r2SCAN+rVV10 run on cubic Gd3Ga5O12 (110) on top of tetragonal La2O2Te (103) finished: ideal work of separation = 1.35 J/m², shortest nearest-neighbor distance across the interface = 1.90 Å, interface dipole barrier = -0.33 eV